Computed values

When an O atom (bonded to 2 In and 1 Ga; 3.99 Å from the defect) at an O vacancy (charge 0; the missing O was bonded to 1 Ga and 3 Zn; nearest metals Ga at 1.5 Å, Zn at 1.5 Å, Zn at 2.6 Å, Zn at 2.7 Å and Ga at 3.6 Å) in am-InGaZnO4 is calculated with HSE06 on r2SCAN geometries (remark: such values missed their lab check; a learned potential made the glass), the ¹⁷O quadrupole coupling constant (C_Q) is 5.72 MHz.